DFT results

| Compound | Case | Functional | Remark | Directionally averaged hole effective mass (harmonic mean) [m_0] |
|---|---|---|---|---|
| r-boron nitride | at 4.5 GPa | optB88-vdW | doubtful | 0.916 |